According to DFT-LDA, a sheet of lead(II) selenide (#63) (2-layer) has an ionisation energy of 4.7 eV.

According to DFT (PBEsol), magnesium metagermanate (#8) has a lattice constant a of 12.45 Å, a lattice parameter b of 2.977 Å, a cell length c of 6.018 Å and a conventional-cell β of 104.0 degrees.